Simulation summary

1. rhombohedral Al₇PAs₂Sb₄ in R3m, at the lattice parameters of Ga₇PAs₂Sb₄: hybrid DFT (HSE06) calculated smallest direct gap 1.057 eV
2. orthorhombic BaAu₂HfSe₄ in I222: DFT-LDA calculated smallest direct gap 1.196 eV
3. trigonal PbZn₂SeTe₂ in P3m1: TASK calculated smallest direct gap 2.163 eV
4. monoclinic C₆I₂N₄S₂ in P2₁/c, at 6 GPa: DFT-LDA calculated smallest direct gap 0.429 eV
5. monoclinic CaGe₂O₅: M06 calculated smallest direct gap 5.327 eV
6. trigonal zinc oxide in P3m1: DFT (r2SCAN) calculated smallest direct gap 1.152 eV; vs experiment: ZnO (wurtzite, P63mc): band gap 3.37 eV
7. Cs2K2HfS4 in C222: DFT (r2SCAN) calculated smallest direct gap 3.170 eV
8. orthorhombic ordered Sr₀.₅Ca₀.₅PdO₃ in Amm2, ε_[010] = -0.8%, uniaxial: TASK calculated smallest direct gap 0.997 eV
9. C2F3N in P21/c, at 1.5 GPa: HISS+SOC calculated smallest direct gap 9.499 eV
10. cubic ScInBr₆ in Fm-3m: PBEsol+SOC calculated smallest direct gap 0.749 eV
11. Ag2CdSTe in P3m1: B3PW91 calculated smallest direct gap 0.922 eV
12. YGeTaO6 in P312, -3% biaxial strain in the (0001) plane: hybrid DFT (HSE06) calculated smallest direct gap 5.607 eV, median energy of the optical transitions 11.19 eV
13. triclinic C₆H₂B₂Cl₂Se₄ in P-1, (001) plane strained biaxially by -2%: DD-r2SCANH calculated smallest direct gap 4.992 eV
14. trigonal NaLi₂IrH₆ in P-3m1: DSH calculated smallest direct gap 6.196 eV
15. triclinic C₁₂H₇NO₃ in P-1, at 1 GPa: DFT-LDA calculated smallest direct gap 1.972 eV
16. γ-lead tetragermanate, ε_[100] = +2.4%, uniaxial: evGW0@PBEsol calculated smallest direct gap 5.519 eV
17. orthorhombic YGeNO₂ in I2₁2₁2₁, at the lattice parameters of YTiNO₂: hybrid DFT (HSE06) calculated smallest direct gap 2.186 eV, hole mass (harmonic mean over directions) 1.417 m_e
18. trigonal Cd₅ZnSe₅Te in P3: HLE17 calculated smallest direct gap 1.426 eV
19. Ca2BiInS5 in Cmc21, at 2 GPa: N12 calculated smallest direct gap 1.996 eV
20. cubic Ba₂CdSeO₆ in Fm-3m: QSGW calculated smallest direct gap 2.592 eV, median energy of the optical transitions 11.34 eV
21. tetragonal RbAgC₂ in P4₂/mmc, at the lattice parameters of CsAgC₂: hybrid DFT (HSE06) calculated smallest direct gap 3.929 eV, median energy of the optical transitions 7.809 eV
22. monoclinic C₅H₁₂N₂S in P2₁/c: GW (G0W0 from PBEsol) calculated smallest direct gap 6.498 eV
23. cubic germanium tetrafluoride in I-43m, at 2 GPa: HSE06+D3(BJ) calculated smallest direct gap 8.204 eV
24. monoclinic ordered Mg₀.₇₅Zn₀.₂₅Se₀.₇₅Te₀.₂₅ in Pm: evGW@r2SCAN calculated smallest direct gap 3.817 eV
25. orthorhombic Ga₄BPAs₄ in Imm2, (100) plane strained biaxially by -1%: vdW-DF3-opt2 calculated smallest direct gap 0.186 eV
26. monoclinic C₂₂H₁₄N₂O₂S in C2/c, (100) plane strained biaxially by -0.8%: PBE0-1/3 calculated smallest direct gap 3.853 eV
27. monoclinic magnesium phosphide in C2/m, (001) plane strained biaxially by -2.4%: DD-PBE0 calculated smallest direct gap 2.453 eV; vs experiment: unstrained Mg3P2 (Ia-3): band gap 1.6 eV (approximate value)
28. rhombohedral ordered Mg₀.₅Cd₀.₅Se₀.₅Te₀.₅ in R3m, (10-10) plane strained biaxially by -2%: evGW0@PBEsol calculated smallest direct gap 1.927 eV
29. rhombohedral IGZO in R3m, (10-10) plane strained biaxially by +0.5%: TASK calculated smallest direct gap 2.668 eV; vs experiment: unstrained InGaZnO4 (R-3m): band gap 3.5 eV (single crystal)
30. rhombohedral barium metasilicate in R-3m, (0001) plane strained biaxially by +0.75%: hybrid DFT (HSE06) calculated smallest direct gap 5.468 eV, hole mass (harmonic mean over directions) 1.811 m_e, energy relative to the unstrained cell 1.293 meV/atom, mean in-plane stress, positive in tension 2.640 GPa
31. chalcopyrite AgGaS2 in I-42d, +0.8% biaxial strain in the (100) plane: GW (G0W0 from HSE06) calculated smallest direct gap 2.556 eV; vs experiment: unstrained AgGaS2 (I-42d): band gap 2.64 eV (300 K, direct, absorption)
32. orthorhombic BaAu₂HfS₄ in I222: hybrid DFT (HSE06) calculated smallest direct gap 2.527 eV